Calculated properties

Within HSE06 on r²SCAN geometries, a Zn atom (bonded to 4 O; 3.51 Å from the defect) at an O vacancy holding two H (charge 0; as two H on metals; the missing O was bonded to 2 Ga and 1 Zn; nearest metals Ga at 1.9 Å, Zn at 2.1 Å, Ga at 2.5 Å, Ga at 3.1 Å and Zn at 3.4 Å) in am-InGaZnO4 (remark: such values missed their lab check; a learned potential made the glass) is found to have a ⁶⁷Zn quadrupolar coupling constant C_Q of -19.5 MHz.